{"compound": "HgI2", "space_group": "I41/amd", "system": "sheet, 2 layers", "method": "PET-MAD-S 1.6+D3(BJ) (machine-learned potential)", "cleavage energy E_cl [J/m2]": 0.25}
{"compound": "ScSb3Se4Te2", "space_group": "#6", "system": "ultrathin sheet, 2 layers", "method": "rVV10", "cleavage energy E_cl [J/m2]": 0.51}
{"compound": "SrH2S2", "space_group": "#164", "system": "ultrathin sheet, 1 layer", "method": "BEEF-vdW", "cleavage energy E_cl [J/m2]": 0.16}
{"compound": "2H-WS2", "space_group": "#194", "system": "ultrathin sheet, 3 layers", "method": "rev-vdW-DF2", "cleavage energy E_cl [J/m2]": 0.39}
{"compound": "β-As2Te3", "space_group": "#166", "system": "ultrathin sheet, 2 layers", "method": "rVV10", "cleavage energy E_cl [J/m2]": 0.49}
{"compound": "ordered PtS0.75Se0.75Te0.5", "space_group": "#8", "system": "ultrathin sheet, 2 layers", "method": "r2SCAN+D3(BJ)", "cleavage energy E_cl [J/m2]": 0.50}
{"compound": "WSeTe", "space_group": "#59", "system": "ultrathin sheet, 2 layers", "method": "r2SCAN+rVV10", "cleavage energy E_cl [J/m2]": 0.37}
{"compound": "Hf3VSe6Te2", "space_group": "Pm", "system": "sheet, 1 layer", "method": "rVV10", "cleavage energy E_cl [J/m2]": 0.40}
{"compound": "TiNiSnS3 (titanium nickel tin sulfide)", "space_group": "#11", "system": "ultrathin sheet, 2 layers", "method": "r2SCAN+rVV10", "cleavage energy E_cl [J/m2]": 0.66}
{"compound": "HfSnSe4", "space_group": "P21/m", "system": "sheet, 2 layers", "method": "HSE06+D3", "cleavage energy E_cl [J/m2]": 0.23}
{"compound": "CoAsO4", "space_group": "#12", "system": "ultrathin sheet, 2 layers", "method": "r2SCAN+D3(BJ)", "cleavage energy E_cl [J/m2]": 0.36}
{"compound": "ordered YOBr0.5I0.5", "space_group": "#99", "system": "ultrathin sheet, 2 layers", "method": "rVV10", "cleavage energy E_cl [J/m2]": 0.33}
{"compound": "ordered MoS0.5Se1.5", "space_group": "#26", "system": "ultrathin sheet, 2 layers", "method": "r2SCAN+D3(BJ)", "cleavage energy E_cl [J/m2]": 0.48}
{"compound": "SiTe", "space_group": "#36", "system": "ultrathin sheet, 2 layers", "method": "rVV10", "cleavage energy E_cl [J/m2]": 0.42}
{"compound": "ordered GeS0.5Te0.5", "space_group": "#26", "system": "ultrathin sheet, 2 layers", "method": "rVV10", "cleavage energy E_cl [J/m2]": 0.51}
{"compound": "RhTeCl", "space_group": "C2/m", "system": "sheet, 2 layers", "method": "r2SCAN+D3(BJ)", "cleavage energy E_cl [J/m2]": 0.37}
{"compound": "TeAsCl", "space_group": "#186", "system": "ultrathin sheet, 3 layers", "method": "r2SCAN+D3(BJ)", "cleavage energy E_cl [J/m2]": 0.64}
{"compound": "WMo2ReS8 (tungsten molybdenum rhenium sulfide)", "space_group": "#8", "system": "ultrathin sheet, 2 layers", "method": "r2SCAN+D3(BJ)", "cleavage energy E_cl [J/m2]": 0.47}
{"compound": "IrPt2S6 (iridium platinum sulfide)", "space_group": "#12", "system": "ultrathin sheet, 1 layer", "method": "rVV10", "cleavage energy E_cl [J/m2]": 0.50}
{"compound": "InBr3 (indium bromide)", "space_group": "#12", "system": "ultrathin sheet, 1 layer", "method": "rev-vdW-DF2", "cleavage energy E_cl [J/m2]": 0.18}
{"compound": "TeO3", "space_group": "#12", "system": "ultrathin sheet, 3 layers", "method": "r2SCAN+D3(BJ)", "cleavage energy E_cl [J/m2]": 0.30}
{"compound": "Sn2PtSe6", "space_group": "R-3", "system": "sheet, 2 layers", "method": "r2SCAN+rVV10", "cleavage energy E_cl [J/m2]": 0.30}
{"compound": "SnGeTe2", "space_group": "Pmc21", "system": "sheet, 1 layer", "method": "r2SCAN+rVV10", "cleavage energy E_cl [J/m2]": 0.46}
{"compound": "BiTeSe4", "space_group": "#10", "system": "ultrathin sheet, 1 layer", "method": "rVV10", "cleavage energy E_cl [J/m2]": 0.48}